* BaSrPtO3 (C2/m, No. 12), (100) surface, 6.5 Å slab: PBEsol calculated band gap 0.55 eV
* ordered Ba0.5Sr1.5Zn (P4mm, No. 99): PBEsol energy of formation -0.12 eV/atom
* Fe6CoPtNi4 (Cm, No. 8), neutral Pt on the Ni site (site 1 of 4), supercell size: 36 atoms, reference: pure elements: r²SCAN+rVV10 (remark: doubtful: it includes the strain energy of another functional's geometry) defect formation energy -0.52 eV
* silicon disulfide, (010)-oriented slab, ≈12 Å thick, S → Te substitution at the outermost S sites: LDA calculated band gap 1.81 eV
* In3Sn (P4/mmm, No. 123): HSE06 (remark: doubtful) density of states within about 0.4 eV of the Fermi level 0.425 states/eV per atom
* Nb2NiSi2 (Immm, No. 71), neutral vacant Nb site, supercell size: 35 atoms, reference: pure elements: r²SCAN defect formation energy 3.77 eV
* Mg2Pd3Sb (P-3m1): PBEsol density of states within about 0.2 eV of the Fermi level 0.359 states/eV per atom, shear modulus (Hill average) 35.71 GPa, Young's modulus (Hill average) 97.16 GPa, elastic constant C11 182.4 GPa, elastic constant C12 84.88 GPa, elastic constant C13 76.82 GPa
* ordered Mg0.75Zn0.25S (P-43m, No. 215), S-site Se, 1 out of 16: r²SCAN calculated widest gap near the Fermi level 3.482 eV, calculated gap between filled and empty levels 3.482 eV
* FeNi5 (P4/mmm, No. 123), (110) surface, 5.2 Å slab: HSE06 calculated band gap 0.00 eV
* PbSnSeTe (R-3m, No. 166), Te-site S (next to 6 Sn), 1 out of 8: TPSS (remark: doubtful: the cells may differ in a second way, such as a distortion that only some of them made, so their differences needn't come from the stated change) calculated widest gap near the Fermi level 0.248 eV, calculated gap between filled and empty levels 0.248 eV
* BaAu3TlIn2 (Pm): SevenNet-l3i5 (machine-learned potential) shear modulus (Hill average) 9.63 GPa, Young's modulus (Hill average) 27.00 GPa, highest zone-centre vibration of the computed cell 113.2 cm⁻¹, energy of mixing from BaAu3In3 and BaAu3Tl3 in the Pmmn structure 4.838 meV/atom, Poisson's ratio (Hill average) 0.402, longitudinal speed of sound in a polycrystal 2.361 km/s
* Ba2Mg6Sn3 (P31m, No. 157), Mg-site Cd (7-fold site), 1 out of 18: r²SCAN lattice constant a 8.821 Å, lattice constant c 4.832 Å, mean distance from the doped site to its 7 nearest neighbours 3.172 Å, change in volume per atom -0.243 %
* SrHBr2 (Pm): rSCAN mean electron mass 0.57 m_e
* Y2Au2Bi (P4/mbm, No. 127), (101) surface, 10.3 Å slab: r²SCAN work function 3.29 eV
* TaNbWSi6 (Fmm2), (100) surface, 9.2 Å film: r²SCAN density of states within about 0.2 eV of the Fermi level 0.342 states/eV per atom
* rock salt scandium mononitride, Sc-site Re, 1 out of 16: HSE06 substitution energy 4.71 eV
* ordered Cd0.75Zn0.25Se0.75Te0.25 (Pmm2, No. 25), neutral vacant Se site (site 1 of 3), supercell size: 32 atoms: CAM-B3LYP calculated widest gap near the Fermi level 4.195 eV, calculated gap between filled and empty levels 4.195 eV
* ordered InP0.5As0.5 (Cm, No. 8), neutral As on the P site (site 1 of 2), supercell size: 32 atoms: HSE06 calculated widest gap near the Fermi level 0.803 eV, calculated gap between filled and empty levels 0.803 eV
* Cr4Ru (I4/m, No. 87): MACE-MPA-0 (machine-learned potential) shear modulus (Hill average) 104.4 GPa, Young's modulus (Hill average) 268.2 GPa, elastic constant C11 344.9 GPa, elastic constant C12 144.5 GPa, elastic constant C13 132.6 GPa, elastic constant C33 363.8 GPa
* Ti7Ni6 (R-3m, No. 166), (10-11) surface, 8.2 Å slab: r²SCAN density of states within about 0.2 eV of the Fermi level 1.323 states/eV per atom
* InGaAl5P7 (R3m, No. 160), neutral vacant Al site (site 2 of 5), supercell size: 42 atoms: EV93 calculated gap between filled and empty levels 0.000 eV
* Hf5Sn3 (P6_3/mcm, No. 193): optB88-vdW density of states within about 0.4 eV of the Fermi level 0.605 states/eV per atom
* Ga2AlP2As (P1, No. 1), neutral vacant Ga site (site 3 of 4), supercell size: 24 atoms, reference: pure elements: LDA (remark: doubtful) defect formation energy 3.89 eV
* BaIn4Ga3 (P4/mmm, No. 123), Ba-site Rb, 1 out of 4: HSE06 density of states within about 0.4 eV of the Fermi level 0.273 states/eV per atom
* TiClI2 (Ama2, No. 40), Ti-site Zr, 1 out of 8: r²SCAN+rVV10 (remark: doubtful: the cells may differ in a second way, such as a distortion that only some of them made, so their differences needn't come from the stated change) density of states within about 0.4 eV of the Fermi level 0.378 states/eV per atom, spin polarisation near the Fermi level 68.12 %, largest spin moment on one atom 1.003 μB
* TaNb3Sn8 (P422): r²SCAN+rVV10 volume 22.2 Å³/atom
* Co8Ni (I4/mmm, No. 139), neutral vacant Co site (next to 11 Co and 1 Ni), supercell size: 27 atoms: PBEsol mean outward shift of the defect site's first shell of neighbours -0.005 Å, largest shift of a host atom 0.008 Å
* lutetium scandate (P6_3/mmc, No. 194), Sc-site Y, 1 out of 6: HSE06 substitution energy 0.45 eV
* La4N2SSe2 (C2/m, No. 12), (010) surface, 6.0 Å slab: HSE06 calculated smallest direct gap 0.629 eV
* 1T-PdSe2 (P-3m1), Pt substituting for Pd, 1 in 9: r²SCAN+rVV10 lattice constant a 3.747 Å, lattice constant c 4.942 Å, mean distance from the doped site to its 6 nearest neighbours 2.506 Å, change in volume per atom 0.474 %
* Ta3WC3 (R3m, No. 160), (11-20) surface, 6.1 Å slab: MACE-MPA-0 (machine-learned potential) surface energy 2.77 J/m2
* InAl2BN4 (P-42m), neutral In vacancy, 32-atom cell, from the pure elements: r²SCAN defect formation energy 3.99 eV